DFT results

When amorphous Ca$_{0.5}$Si$_{0.5}$O$_{1.29}$N$_{0.14}$/4H-SiC is calculated with r2SCAN (remark: a learned potential made the glass), the mass density of the insulator is 2.629 g/cm³ and the electronic dielectric constant of the gate insulator is 2.641.